Simulation summary

Within rev-vdW-DF2, SiH3CH3* on mixed Ru/Si-terminated RuSi(110) (CsCl structure) (remark: this method missed its lab check on binding energies) is found to have a harmonic free energy of adsorption at 10 Pa (200 °C) of -0.46 eV, a harmonic free energy of adsorption at 10 Pa (300 °C) of -0.21 eV and a harmonic free energy of adsorption at 10 Pa (400 °C) of 0.03 eV.